Computed values

adsorbate-free Al(111), surface Al atom (bonded to 6 Al, and to Cl of the adsorbate; 0.3 Å above the adsorbate-free surface's top heavy atom; one of 4 alike) beside intact adsorbed MoCl5, coverage 0.91 per nm² | r2SCAN ΔSCF on r2SCAN+rVV10 geometries (remark: its lab check passed, but had no case like this; may be in another magnetic state) | BE(Al 2p3/2) relative to the Fermi edge with single-line experimental calibration: 72.46 eV | ΔBE(Al 2p3/2) vs. the substrate peak: -0.19 eV | initial-state contribution to the Al 2p3/2 core-level shift relative to the substrate peak: 0.47 eV | final-state component of the Al 2p3/2 CLS (referenced to the substrate line): -0.66 eV